Calculated properties

Task: estimate the r²SCAN+rVV10 result for the reaction Hf* + Cl* + CH4(g) → Hf(CH3)* + HCl(g) at a top Hf atom (originally bonded to 4 O and 3 Cl) on surface-chlorinated monoclinic HfO2(-111) (Cl coverage: 9.2 atoms/nm²) (surface area of 1.31 nm² per cell) (remark: not checked against measurements; includes the strain of a crowded layer; may include a rearrangement of the surface).
Answer: reaction energy of the ligand's uptake 1.94 eV